Relaxed structures from a DFT study of Hf(NEtMe)4 adsorbed on bare Pd(111)

They can include metastable forms and reference structures, such as a clean host or a free molecule. Learned potentials proposed many of the starting structures, and made any amorphous part.

A slab (C12H32HfN4Pd100), relaxed in r2SCAN+rVV10 with the first 50 atoms held:
149
Lattice="13.7546 0 0 -6.8773 11.9119 0 0 0 31" pbc="T T F"
Pd 0 1.589 5
Pd 2.751 1.589 5
Pd 5.502 1.589 5
Pd 8.253 1.589 5
Pd 11.004 1.589 5
Pd -1.375 3.971 5
Pd 1.376 3.971 5
Pd 4.127 3.971 5
Pd 6.878 3.971 5
Pd 9.629 3.971 5
Pd -2.751 6.354 5
Pd 0 6.354 5
Pd 2.751 6.354 5
Pd 5.502 6.354 5
Pd 8.253 6.354 5
Pd -4.126 8.736 5
Pd -1.375 8.736 5
Pd 1.376 8.736 5
Pd 4.127 8.736 5
Pd 6.878 8.736 5
Pd -5.502 11.118 5
Pd -2.751 11.118 5
Pd 0 11.118 5
Pd 2.751 11.118 5
Pd 5.502 11.118 5
Pd 1.376 0.795 7.246
Pd 4.127 0.795 7.246
Pd 6.878 0.795 7.246
Pd 9.629 0.795 7.246
Pd 12.38 0.795 7.246
Pd 0 3.177 7.246
Pd 2.751 3.177 7.246
Pd 5.502 3.177 7.246
Pd 8.253 3.177 7.246
Pd 11.004 3.177 7.246
Pd -1.375 5.559 7.246
Pd 1.376 5.559 7.246
Pd 4.127 5.559 7.246
Pd 6.878 5.559 7.246
Pd 9.629 5.559 7.246
Pd -2.751 7.942 7.246
Pd 0 7.942 7.246
Pd 2.751 7.942 7.246
Pd 5.502 7.942 7.246
Pd 8.253 7.942 7.246
Pd -4.126 10.324 7.246
Pd -1.375 10.324 7.246
Pd 1.376 10.324 7.246
Pd 4.127 10.324 7.246
Pd 6.878 10.324 7.246
Pd 11.023 0.025 9.493
Pd 1.393 2.37 9.457
Pd 4.144 2.381 9.471
Pd 6.896 2.371 9.455
Pd -0.008 4.741 9.489
Pd 8.298 4.741 9.493
Pd 2.768 4.763 9.46
Pd 5.521 4.764 9.463
Pd -4.104 7.135 9.464
Pd -1.365 7.136 9.466
Pd 1.394 7.136 9.463
Pd 4.142 7.143 9.474
Pd 6.889 7.137 9.462
Pd -5.488 9.517 9.472
Pd -2.732 9.522 9.473
Pd 0.022 9.517 9.474
Pd 2.773 9.524 9.464
Pd 5.513 9.523 9.465
Pd -6.857 11.904 9.459
Pd -4.106 11.901 9.473
Pd -1.358 11.901 9.473
Pd 1.392 11.907 9.459
Pd -1.377 2.385 9.587
Pd 9.668 2.391 9.579
Pd 11.02 4.732 9.594
Pd 0.082 1.543 11.712
Pd 2.807 1.559 11.728
Pd 5.529 1.563 11.726
Pd 8.258 1.554 11.703
Pd 1.47 3.955 11.688
Pd 4.165 3.956 11.729
Pd 6.864 3.96 11.688
Pd 2.803 6.344 11.738
Pd 5.525 6.346 11.739
Pd -2.715 6.383 11.734
Pd 0.066 6.374 11.693
Pd 8.253 6.377 11.691
Pd -4.091 8.736 11.728
Pd -1.337 8.738 11.733
Pd 1.418 8.72 11.732
Pd 4.164 8.71 11.741
Pd 6.91 8.721 11.73
Pd -5.449 11.091 11.731
Pd -2.71 11.101 11.742
Pd 0.026 11.093 11.732
Pd 2.776 11.064 11.691
Pd 5.56 11.062 11.703
Pd -1.276 3.975 11.944
Pd 11.046 1.527 11.951
Pd 9.615 4.009 11.987
H 0.154 6.04 13.817
H 8.961 0.595 13.915
H 7.054 3.612 13.93
H 1.288 4.017 13.946
H 7.915 5.919 13.87
H -3.494 6.793 13.879
H 5.398 11.3 13.957
N 11.004 1.082 14.098
H 8.18 2.269 14.089
H 0.432 2.475 14.064
N -0.822 4.19 14.075
H -1.583 6.139 14.096
H 3.153 11.131 14.079
H 13.12 0.912 14.233
N 9.09 4.193 14.168
Hf 10.998 3.233 14.275
C 7.975 3.279 14.448
C 0.426 3.506 14.423
C -0.684 5.617 14.422
C 9.841 0.239 14.462
C 12.218 0.357 14.493
C 8.657 5.532 14.604
C 9.748 6.549 14.823
H 9.31 7.481 15.186
H 7.752 3.243 15.523
H 0.604 3.512 15.504
H 8.091 5.408 15.538
H 12.226 0.14 15.567
H -3.274 6.201 15.556
C -0.405 5.917 15.89
C 9.527 0.18 15.951
H -0.484 6.995 16.043
H 1.771 11.46 16.1
H 0.597 5.614 16.193
H 9.311 1.175 16.343
H -1 2.208 16.278
N 10.96 3.319 16.343
H -1.135 5.421 16.531
H 3.467 11.664 16.532
H 9.095 4.127 16.77
C 12.067 2.65 17.003
C 9.961 3.744 17.307
H 11.711 1.832 17.649
H -1.087 3.326 17.626
H -3.034 5.724 17.791
H 9.611 2.867 17.882
C 10.418 4.81 18.302
H -2.502 4.469 18.916
H 9.596 5.058 18.977

The free adsorbate (C12H32HfN4), relaxed in r2SCAN+rVV10:
49
C12H32HfN4
Hf -0.105 0.098 -0.293
C -3.569 -2.014 -0.945
C -2.233 -1.63 -1.578
N -1.827 -0.255 -1.346
C -2.671 0.709 -2.018
H -3.553 -1.819 0.13
H -4.391 -1.442 -1.377
H -3.782 -3.073 -1.104
H -2.28 -1.831 -2.662
H -1.449 -2.295 -1.189
H -2.247 1.712 -1.927
H -2.759 0.485 -3.093
H -3.691 0.749 -1.611
C 1.034 -0.072 3.74
C -0.032 0.486 2.8
N -0.356 -0.377 1.675
C -1.065 -1.577 2.071
H 1.971 -0.234 3.204
H 0.728 -1.021 4.182
H 1.223 0.627 4.558
H -0.946 0.696 3.382
H 0.316 1.447 2.409
H -0.454 -2.248 2.69
H -1.369 -2.153 1.191
H -1.978 -1.342 2.639
C 2.194 -2.515 0.614
C 2.283 -2.08 -0.835
N 1.365 -1.012 -1.163
C 1.436 -0.675 -2.576
H 1.197 -2.895 0.848
H 2.394 -1.68 1.287
H 2.917 -3.306 0.82
H 3.316 -1.765 -1.059
H 2.09 -2.948 -1.488
H 0.728 0.126 -2.828
H 1.189 -1.534 -3.219
H 2.437 -0.321 -2.863
C 2.414 3.418 -0.025
C 1.477 2.768 -1.041
N 0.362 2.061 -0.443
C -0.639 2.925 0.157
H 3.248 3.909 -0.531
H 2.817 2.663 0.653
H 1.9 4.173 0.572
H 2.049 2.056 -1.643
H 1.102 3.539 -1.733
H -1.061 3.629 -0.575
H -0.255 3.51 1.002
H -1.476 2.328 0.546

A slab (C12H32HfN4Pd100), relaxed in rev-vdW-DF2 with the first 50 atoms held:
149
Lattice="13.844 0 0 -6.922 11.9893 0 0 0 31.2015" pbc="T T F"
Pd 0 1.599 5.032
Pd 2.769 1.599 5.032
Pd 5.538 1.599 5.032
Pd 8.307 1.599 5.032
Pd 11.076 1.599 5.032
Pd -1.384 3.997 5.032
Pd 1.385 3.997 5.032
Pd 4.154 3.997 5.032
Pd 6.923 3.997 5.032
Pd 9.692 3.997 5.032
Pd -2.769 6.395 5.032
Pd 0 6.395 5.032
Pd 2.769 6.395 5.032
Pd 5.538 6.395 5.032
Pd 8.307 6.395 5.032
Pd -4.153 8.793 5.032
Pd -1.384 8.793 5.032
Pd 1.385 8.793 5.032
Pd 4.154 8.793 5.032
Pd 6.923 8.793 5.032
Pd -5.538 11.19 5.032
Pd -2.769 11.19 5.032
Pd 0 11.19 5.032
Pd 2.769 11.19 5.032
Pd 5.538 11.19 5.032
Pd 1.385 0.8 7.293
Pd 4.154 0.8 7.293
Pd 6.923 0.8 7.293
Pd 9.692 0.8 7.293
Pd 12.46 0.8 7.293
Pd 0 3.198 7.293
Pd 2.769 3.198 7.293
Pd 5.538 3.198 7.293
Pd 8.307 3.198 7.293
Pd 11.075 3.198 7.293
Pd -1.384 5.595 7.293
Pd 1.385 5.595 7.293
Pd 4.154 5.595 7.293
Pd 6.923 5.595 7.293
Pd 9.692 5.595 7.293
Pd -2.769 7.994 7.293
Pd 0 7.994 7.293
Pd 2.769 7.994 7.293
Pd 5.538 7.994 7.293
Pd 8.307 7.994 7.293
Pd -4.153 10.391 7.293
Pd -1.384 10.391 7.293
Pd 1.385 10.391 7.293
Pd 4.154 10.391 7.293
Pd 6.923 10.391 7.293
Pd 8.318 -0.001 9.532
Pd -1.377 2.385 9.523
Pd 1.396 2.393 9.522
Pd 4.171 2.385 9.521
Pd 6.938 2.39 9.535
Pd 9.699 2.389 9.533
Pd -2.761 4.784 9.519
Pd 0.012 4.786 9.535
Pd 2.784 4.786 9.537
Pd 5.557 4.786 9.523
Pd 8.319 4.801 9.529
Pd -1.364 7.184 9.516
Pd 1.399 7.189 9.534
Pd 4.164 7.184 9.519
Pd 0.013 9.593 9.517
Pd 2.782 9.593 9.518
Pd -1.379 11.978 9.523
Pd 4.172 11.979 9.526
Pd -4.142 7.213 9.571
Pd 6.941 7.214 9.566
Pd -2.785 9.568 9.564
Pd 5.578 9.574 9.558
Pd -6.885 11.963 9.564
Pd -4.164 11.962 9.559
Pd -5.522 9.581 9.772
Pd 0.007 1.62 11.773
Pd 2.812 1.621 11.76
Pd 5.577 1.586 11.802
Pd 8.333 1.583 11.814
Pd 11.089 1.587 11.804
Pd -1.357 3.973 11.8
Pd 1.413 3.989 11.808
Pd 4.185 3.975 11.802
Pd 6.954 3.965 11.804
Pd 9.719 3.966 11.796
Pd -2.703 6.337 11.762
Pd 5.539 6.34 11.765
Pd 8.337 6.348 11.791
Pd 0.042 6.37 11.806
Pd 2.784 6.37 11.806
Pd -1.306 8.77 11.758
Pd 1.412 8.781 11.796
Pd 4.125 8.777 11.757
Pd -2.719 11.187 11.765
Pd 0.034 11.184 11.797
Pd 2.782 11.187 11.8
Pd 5.531 11.197 11.774
Pd 6.89 8.761 12.044
Pd -4.08 8.726 12.083
Pd -5.513 11.217 12.053
H 5.42 6.712 13.921
H 3.513 0.115 14.033
H 9.061 5.927 13.995
H -2.419 6.774 13.988
H 4.303 8.769 14.045
H -1.513 9.064 14.024
H 0.2 1.404 14.085
H 2.471 1.531 14.149
H 7.163 6.591 14.217
N 6.419 8.556 14.192
H 5.193 10.303 14.174
H -2.617 10.441 14.195
N -5.471 11.673 14.214
N -3.567 8.527 14.287
H 6.25 11.87 14.346
Hf -5.477 9.511 14.389
C 6.261 7.126 14.539
C 5.177 9.265 14.534
C 0.242 0.424 14.616
C 2.634 0.511 14.567
C -2.427 9.421 14.555
C -3.159 7.175 14.726
C 9.58 6.167 14.946
H 10.014 5.223 15.308
H 4.989 9.26 15.622
H -2.189 9.453 15.636
H 0.235 0.63 15.7
H 8.847 6.518 15.687
H -2.587 7.292 15.668
C 5.967 6.823 16.008
C 2.945 0.614 16.06
H 3.846 1.231 16.188
H 6.012 5.733 16.152
H 4.965 7.155 16.313
H 6.579 10.547 16.433
N -5.449 9.446 16.474
H -3.785 11.612 16.495
H 2.133 1.09 16.628
H 6.713 7.293 16.663
H -3.554 8.666 16.89
C 7.286 10.106 17.151
C -4.436 9.026 17.434
H 6.698 9.417 17.787
H -6.197 10.93 17.802
H 8.683 7.014 17.896
H -4.101 9.909 18.024
C 8.975 7.935 18.421
H -4.031 7.691 19.091
H 8.132 8.254 19.051

A slab (C12H32HfN4Pd100), relaxed in vdW-DF2 with the first 50 atoms held:
149
Lattice="14.4602 0 0 -7.2301 12.5229 0 0 0 32.5903" pbc="T T F"
Pd 0 1.671 5.256
Pd 2.892 1.671 5.256
Pd 5.784 1.671 5.256
Pd 8.676 1.671 5.256
Pd 11.569 1.671 5.256
Pd -1.445 4.175 5.256
Pd 1.447 4.175 5.256
Pd 4.339 4.175 5.256
Pd 7.231 4.175 5.256
Pd 10.123 4.175 5.256
Pd -2.892 6.68 5.256
Pd 0 6.68 5.256
Pd 2.892 6.68 5.256
Pd 5.784 6.68 5.256
Pd 8.676 6.68 5.256
Pd -4.338 9.184 5.256
Pd -1.445 9.184 5.256
Pd 1.447 9.184 5.256
Pd 4.339 9.184 5.256
Pd 7.231 9.184 5.256
Pd -5.784 11.688 5.256
Pd -2.892 11.688 5.256
Pd 0 11.688 5.256
Pd 2.892 11.688 5.256
Pd 5.784 11.688 5.256
Pd 1.447 0.836 7.618
Pd 4.339 0.836 7.618
Pd 7.231 0.836 7.618
Pd 10.123 0.836 7.618
Pd 13.015 0.836 7.618
Pd 0 3.34 7.618
Pd 2.892 3.34 7.618
Pd 5.784 3.34 7.618
Pd 8.676 3.34 7.618
Pd 11.569 3.34 7.618
Pd -1.445 5.844 7.618
Pd 1.447 5.844 7.618
Pd 4.339 5.844 7.618
Pd 7.231 5.844 7.618
Pd 10.123 5.844 7.618
Pd -2.892 8.349 7.618
Pd 0 8.349 7.618
Pd 2.892 8.349 7.618
Pd 5.784 8.349 7.618
Pd 8.676 8.349 7.618
Pd -4.338 10.854 7.618
Pd -1.445 10.854 7.618
Pd 1.447 10.854 7.618
Pd 4.339 10.854 7.618
Pd 7.231 10.854 7.618
Pd -1.439 2.49 9.941
Pd 1.459 2.5 9.934
Pd 4.358 2.49 9.939
Pd -2.886 4.998 9.937
Pd 5.807 4.999 9.94
Pd 8.69 5.019 9.945
Pd -1.427 7.504 9.93
Pd 4.351 7.503 9.931
Pd 0.012 10.022 9.935
Pd 2.906 10.022 9.935
Pd -1.443 12.51 9.94
Pd 4.362 12.51 9.943
Pd 8.689 0 9.954
Pd 7.248 2.497 9.955
Pd 10.131 2.495 9.954
Pd 0.012 4.999 9.955
Pd 2.91 4.998 9.956
Pd -4.331 7.549 9.996
Pd 1.461 7.51 9.954
Pd 7.255 7.549 9.993
Pd -2.923 9.991 9.988
Pd 5.84 9.997 9.982
Pd -7.181 12.488 9.988
Pd -4.358 12.485 9.985
Pd -5.771 10.011 10.308
Pd 0.015 1.69 12.278
Pd 2.936 1.689 12.266
Pd 5.827 1.655 12.325
Pd 8.707 1.652 12.339
Pd 11.588 1.655 12.327
Pd -1.417 4.15 12.323
Pd 7.265 4.142 12.327
Pd 10.155 4.141 12.319
Pd 1.479 4.165 12.329
Pd 4.375 4.152 12.325
Pd -2.823 6.623 12.271
Pd 5.791 6.628 12.269
Pd 8.712 6.625 12.303
Pd 0.044 6.654 12.326
Pd 2.914 6.654 12.325
Pd -1.368 9.157 12.265
Pd 1.477 9.173 12.319
Pd 4.319 9.162 12.257
Pd -2.835 11.684 12.276
Pd 0.038 11.679 12.321
Pd 2.912 11.682 12.322
Pd 5.784 11.695 12.283
Pd -4.277 9.117 12.699
Pd 7.223 9.157 12.672
Pd -5.749 11.7 12.681
H 9.488 6.353 14.724
H 5.765 7.129 14.7
H 3.605 0.029 14.803
H -2.599 7.2 14.829
H 4.67 9.217 14.798
H -1.716 9.461 14.771
H 0.285 1.33 14.88
H 2.581 1.44 14.899
H 5.567 10.727 14.909
H 7.484 6.976 14.986
N 6.787 8.97 14.959
H -2.78 10.847 14.954
N -5.695 12.122 14.973
N -3.771 8.947 15.095
H 6.637 12.343 15.083
Hf -5.699 9.934 15.179
C 2.739 0.438 15.32
C 6.599 7.518 15.306
C 5.528 9.706 15.281
C -2.592 9.839 15.317
C 0.307 0.353 15.379
C -3.357 7.573 15.534
C 9.989 6.54 15.679
H 10.423 5.59 16.002
H 9.249 6.842 16.424
H 5.339 9.726 16.36
H -2.329 9.884 16.382
H 0.282 0.519 16.461
H -2.848 7.677 16.503
C 3.054 0.563 16.826
C 6.311 7.213 16.791
H 3.929 1.207 16.943
H 6.295 6.128 16.922
H 5.341 7.597 17.11
N -5.72 9.913 17.294
H 6.883 10.962 17.301
H -3.951 12.115 17.27
H 2.232 1.014 17.385
H 7.082 7.627 17.442
H -3.771 9.246 17.713
C 7.604 10.54 18
C -4.672 9.517 18.258
H 9.202 7.438 18.625
H 7.057 9.827 18.631
H -6.509 11.359 18.649
H -4.411 10.388 18.883
C 9.418 8.344 19.195
H 8.55 8.572 19.817
H -4.203 8.132 19.864
